At the Boltzmann transport with scattering in proportion to the density of states (r2SCAN's bands fitted to HSE06's, with spin-orbit coupling) level, hexagonal Li4SrP2 (P63/mmc) (temperature: 600, bands: hse06, doping: 20) shows a Seebeck coefficient at 600 K and an electron concentration of 10²⁰ cm⁻³ with a scattering rate proportional to the density of states of -195 μV K⁻¹ and a Seebeck coefficient α at 600 K for 10²⁰ cm⁻³ hole doping with relaxation time τ ∝ 1/DOS of 171 μV K⁻¹.
At the the Bethe-Salpeter equation (on r2SCAN's bands) level, vacancy-ordered double perovskite Cs2TeCl6 shows a total oscillator strength of the lowest bright exciton of 1.40 per nm³, an E(S1) − E(T1) of 1052.8 meV, a S1 exciton binding energy (BSE) of 0.845 eV and a splitting between the lowest singlet and the lowest bright exciton of 0.000 meV.
According to r2SCAN+rVV10, tetragonal Tl2ZnGeSe4 (I-42m) has a volume of 26 Å³ per atom.
According to r2SCAN+rVV10, monoclinic Tl2Cu2HfSe4 (C2/m) (temperature: 300) has a r2SCAN Boltzmann-transport lattice thermal conductivity κl along the best-conducting direction at room temperature of 1.12 W/mK, a smallest principal value of the lattice thermal conductivity tensor at room temperature from the Boltzmann transport equation with r²SCAN of 0.50 W/mK, a max/min LTC anisotropy at room temperature (DFT-r2SCAN + BTE) of 2.24, a lattice contribution to the thermal conductivity at room temperature (directional average, single isotope per element, r2SCAN + BTE) of 0.81 W/mK, a mode-averaged phonon linewidth normalized by frequency at room temperature in r2SCAN with van der Waals corrections of 6.1 % and a coherence fraction κC/(κP + κC) at room temperature in vdW-corrected r2SCAN of 17 %.
According to Boltzmann equation in r2SCAN, monoclinic ZrO2 (P21/m) (temperature: 600) has an orientationally averaged κ_lat at 600 K from r2SCAN of 6.4 W/mK.
According to r2SCAN, hexagonal W2MoSe6 (P-62m) has a volume of 24 Å³ per atom.
According to r2SCAN, trigonal GaTeI (P3m1) has a high-frequency dielectric constant ε∞ (r2SCAN) of 6.37.
At the phonons alone in PBEsol, at 300 K level, L12 NbRu3 (Pm-3m) shows an electron mean free path at room temperature of 5.1 nm.
At the r2SCAN+rVV10 level, orthorhombic CsRb2BiO4 (Pmn21) shows a magnetization M of 0.0 μB per atom.
At the r2SCAN level, trigonal CuScSeS (P3m1) shows an optical dielectric constant of 9.87, a min ω_opt(Γ) of 89 cm-1 and a highest zone-centre phonon wavenumber with the longitudinal-optical (LO) correction of 329 cm-1.
According to PBEsol, harmonic, LuPtSn (Pnma) (element: Sn) has a minimum PBEsol ω_opt at Γ (< 0 if imaginary) of 47 cm-1, a highest zone-centre vibrational frequency in PBEsol neglecting LO–TO splitting of 200 cm-1, a lowest cell-doubling zone-boundary phonon frequency from PBEsol (imaginary frequencies given as negative) of 33 cm-1, a PBEsol minimum phonon frequency ω_min (negative if imaginary, otherwise set to 0) of 0 cm-1, a maximum phonon frequency (PBEsol) of 201 cm-1 and a ⟨ωph⟩ from PBEsol of 110 cm-1.
According to r2SCAN+rVV10, orthorhombic Rb2Te3 (Pnma) has a min ω_opt(Γ) of 29 cm-1 and a highest zone-centre phonon wavenumber with the longitudinal-optical (LO) correction of 159 cm-1.